DFT results

DFT-r2SCAN run on tetragonal BaPdBN [P4/nmm], lattice fixed to that of CaPdBN finished: mean density of states in a window of roughly ±0.2 eV centred on E_F = 0.168 states/eV per atom
DFT-PBEsol run on rhombohedral PtMnO2 [R-3m] finished: mean density of states in a window of roughly ±0.2 eV centred on E_F = 0.437 states/eV per atom, spin polarization around the Fermi energy = -66.61 %, largest on-site spin moment = 1.966 Bohr magnetons
vdW-DF run on orthorhombic CaCu3PdZn2 [Fmm2], (001)-plane biaxial strain: -0.8% (remark: doubtful) finished: mean density of states in a window of roughly ±0.2 eV centred on E_F = 0.343 states/eV per atom
TM run on Ta2TiMoSi4 [Pmm2], -1% uniaxial strain along [010] finished: mean density of states in a window of roughly ±0.2 eV centred on E_F = 0.436 states/eV per atom
DFT-HSE06 run on tetragonal Sc2CoSn [P4/mmm] finished: mean density of states in a window of roughly ±0.2 eV centred on E_F = 0.342 states/eV per atom, spin polarization around the Fermi energy = -3.63 %
DFT (LDA) run on Ru2CoAgAl6 [Amm2] finished: mean density of states in a window of roughly ±0.2 eV centred on E_F = 0.362 states/eV per atom
SCAN+rVV10 run on tetragonal V5Ru4Co [P4/mmm] (remark: doubtful: the average over energy may be far from the value at the Fermi level itself, and can even change the other way) finished: mean density of states in a window of roughly ±0.2 eV centred on E_F = 0.822 states/eV per atom
DFT-PBEsol run on hexagonal Pd3Ir [P63/mmc], lattice fixed to that of Pd3Co finished: mean density of states in a window of roughly ±0.2 eV centred on E_F = 1.677 states/eV per atom
SCAN run on hexagonal ordered V2CSn0.5Ge0.5 [P-6m2] (remark: doubtful: the average over energy may be far from the value at the Fermi level itself, and can even change the other way) finished: mean density of states in a window of roughly ±0.2 eV centred on E_F = 0.664 states/eV per atom
vdW-DF run on cubic Ti3GaC [Pm-3m], (001)-plane biaxial strain: -1.5% finished: mean density of states in a window of roughly ±0.2 eV centred on E_F = 0.677 states/eV per atom, energy relative to the unstrained structure = 6.851 meV/atom, mean in-plane stress (negative in compression) = -5.168 GPa
DFT (LDA) run on CsHg4Bi3 [P4/mmm] (remark: doubtful) finished: mean density of states in a window of roughly ±0.2 eV centred on E_F = 0.487 states/eV per atom
DFT (LDA) run on tetragonal U2Rh2Sn [P4/mbm] (remark: doubtful: the average over energy may be far from the value at the Fermi level itself, and can even change the other way) finished: mean density of states in a window of roughly ±0.2 eV centred on E_F = 2.367 states/eV per atom
DFT-PBEsol run on ZrNi8 [I4/mmm] finished: mean density of states in a window of roughly ±0.2 eV centred on E_F = 1.336 states/eV per atom, spin polarization around the Fermi energy = -44.19 %, largest on-site spin moment = 0.280 Bohr magnetons
DFT-r2SCAN run on orthorhombic TiGe3 [Cmcm], lattice fixed to that of ScGe3 finished: mean density of states in a window of roughly ±0.2 eV centred on E_F = 0.421 states/eV per atom
optB88-vdW run on rhombohedral Ta2W3Al2 [R-3m] finished: mean density of states in a window of roughly ±0.2 eV centred on E_F = 0.658 states/eV per atom
sX-LDA run on hcp Cu, (0001)-plane biaxial strain: +1.5% finished: mean density of states in a window of roughly ±0.2 eV centred on E_F = 0.225 states/eV per atom, average band velocity magnitude at E_F = 14.60 10⁵ m/s
DFT-HSE06 run on trigonal CV2 [P-3m1], under uniaxial strain of +2.4% in the [0001] direction, other dimensions fixed finished: mean density of states in a window of roughly ±0.2 eV centred on E_F = 0.299 states/eV per atom, average band velocity magnitude at E_F = 2.621 10⁵ m/s, energy relative to the unstrained structure = 9.317 meV/atom, stress along the uniaxial loading direction (positive for tension) = 10.93 GPa
DFT-PBEsol run on monoclinic ZrTi4Ir [C2/m], (001)-plane biaxial strain: +0.75% finished: mean density of states in a window of roughly ±0.2 eV centred on E_F = 1.220 states/eV per atom, energy relative to the unstrained structure = 0.991 meV/atom, mean in-plane stress (negative in compression) = 1.661 GPa
DFT-HSE06 run on PtAl4Ga [P4/mmm] finished: mean density of states in a window of roughly ±0.2 eV centred on E_F = 0.220 states/eV per atom
DFT-r2SCAN run on tetragonal CaHgZnSi2 [I-4m2] finished: mean density of states in a window of roughly ±0.2 eV centred on E_F = 0.159 states/eV per atom
DFT-HSE06 run on cubic Cs2NaZnF6 [Fm-3m], biaxially strained by +1% in the (111) plane, cell otherwise fixed (remark: doubtful: the average over energy may be far from the value at the Fermi level itself, and can even change the other way) finished: mean density of states in a window of roughly ±0.2 eV centred on E_F = 0.856 states/eV per atom
DFT-r2SCAN run on 1T-VS2 [P-3m1], 4.5 GPa finished: mean density of states in a window of roughly ±0.2 eV centred on E_F = 0.678 states/eV per atom, average band velocity magnitude at E_F = 3.416 10⁵ m/s
optB88-vdW run on monoclinic ZnHfNbC [P2/m], lattice fixed to that of MgHfNbC finished: mean density of states in a window of roughly ±0.2 eV centred on E_F = 0.583 states/eV per atom
DFT-r2SCAN run on Co2C [Pnnm], +1.6% uniaxial strain along [001], other dimensions held finished: mean density of states in a window of roughly ±0.2 eV centred on E_F = 0.914 states/eV per atom, energy relative to the unstrained structure = 3.265 meV/atom, stress along the uniaxial loading direction (positive for tension) = 7.134 GPa
DFT-PBEsol run on cubic ZrTa3C4 [Pm-3m], lattice fixed to that of Ta3MoC4 finished: mean density of states in a window of roughly ±0.2 eV centred on E_F = 0.271 states/eV per atom
DFT-r2SCAN run on Hf3SiO [Cmcm], +4.5% shear strain between [100] and [010] finished: mean density of states in a window of roughly ±0.2 eV centred on E_F = 0.263 states/eV per atom, energy relative to the unstrained structure = 12.51 meV/atom, shear stress = 5.687 GPa
r2SCAN+rVV10 run on trigonal AuAgIn2 [P3m1] finished: mean density of states in a window of roughly ±0.2 eV centred on E_F = 0.371 states/eV per atom, average band velocity magnitude at E_F = 8.450 10⁵ m/s
DFT-PBEsol run on orthorhombic La4Ir3Ge [Pmm2] finished: mean density of states in a window of roughly ±0.2 eV centred on E_F = 0.588 states/eV per atom
DFT-r2SCAN run on cubic ScNi4Zn [F-43m], biaxially strained by +1.5% in the (001) plane, cell otherwise fixed finished: mean density of states in a window of roughly ±0.2 eV centred on E_F = 0.609 states/eV per atom, energy relative to the unstrained structure = 6.369 meV/atom, mean in-plane stress (negative in compression) = 5.241 GPa
DFT-PBEsol run on tetragonal Y2NBi [P4/nmm], +4.5% [100]/[001] shear strain finished: mean density of states in a window of roughly ±0.2 eV centred on E_F = 0.115 states/eV per atom, energy relative to the unstrained structure = 3.039 meV/atom, shear stress = 0.946 GPa
DFT (LDA) run on tetragonal Ir2PbB2 [I4/mmm] (remark: doubtful) finished: mean density of states in a window of roughly ±0.2 eV centred on E_F = 0.483 states/eV per atom
DFT-PBEsol run on Pd5Cu3 [P4/mmm], +2.25% shear strain between [100] and [001] finished: mean density of states in a window of roughly ±0.2 eV centred on E_F = 1.119 states/eV per atom, energy relative to the unstrained structure = 2.082 meV/atom, shear stress = 2.216 GPa